| compound | space group | method | quadrupole coupling size (Mg) [MHz] | highest NQR line (Mg) [MHz] |
|---|---|---|---|---|
| BaMgSn3 | I4mm, no. 107 | r²SCAN | 1.40 | 0.421 |